DFT results

With r²SCAN, we obtain for CaAuSn (Imm2, no. 44) an average Bader volume of Ca of 14.2 Å^3, an average Bader volume of Au of 30.1 Å^3 and an average Bader volume of Sn of 27.7 Å^3.

With r²SCAN+U, we obtain for Mn2V3W(PO4)6 (P1, no. 1) an average Bader volume of Mn of 11.7 Å^3, an average Bader volume of V of 7.8 Å^3, an average Bader volume of W of 9.7 Å^3, an average Bader volume of P of 2.8 Å^3 and an average Bader volume of O of 15.4 Å^3.

With r²SCAN, we obtain for Hf4InGaC2 (P-6m2, no. 187) an average Bader volume of Hf of 13.9 Å^3, an average Bader volume of In of 27.4 Å^3, an average Bader volume of Ga of 23.9 Å^3 and an average Bader volume of C of 14.1 Å^3.

Calculations on KNaCe2Se4 (P2/m, no. 10) with r²SCAN+rVV10 yield an average Bader volume of K of 20.1 Å^3, an average Bader volume of Na of 10.8 Å^3, an average Bader volume of Ce of 21.4 Å^3 and an average Bader volume of Se of 40.5 Å^3.

With r²SCAN+rVV10, we obtain for Tl2AcPuS4 (P2/m, no. 10) an average Bader volume of Tl of 31.6 Å^3, an average Bader volume of Ac of 24.5 Å^3, an average Bader volume of Pu of 21.1 Å^3 and an average Bader volume of S of 30.6 Å^3.

With r²SCAN, we obtain for K7Nb(SO4)6 (R-3, no. 148) an average Bader volume of K of 20.5 Å^3, an average Bader volume of Nb of 9.0 Å^3, an average Bader volume of S of 3.7 Å^3 and an average Bader volume of O of 17.7 Å^3.

Calculations on Ba4Bi2O (P2_1/m, no. 11) with r²SCAN+rVV10 yield an average Bader volume of Ba of 32.1 Å^3, an average Bader volume of Bi of 63.3 Å^3 and an average Bader volume of O of 17.2 Å^3.

With r²SCAN, we obtain for Zn3O(SO4)2 (Cmcm) an average Bader volume of Zn of 9.8 Å^3, an average Bader volume of S of 3.5 Å^3 and an average Bader volume of O of 15.1 Å^3.